tetragonal Fe2Al3 [I4/mmm]
functional: DFT (LDA)
remark: doubtful: it includes the strain energy of another functional's geometry
E_f: -0.45 eV/atom

PtGaSi [P4/nmm]
functional: DFT-PBEsol
E_f: -0.58 eV/atom